[HSE06] In2Al3Sb5 in Cm, Ga substituting for In, 1 in 6 (remark: doubtful: it includes the strain energy of another functional's geometry): substitutional energy = -0.04 eV
[r2SCAN] Ca2Pt3PdZn4 intermetallic in P-4m2, point defect Cd_Zn (site 2 of 3), 1 out of 16: substitutional energy = 0.50 eV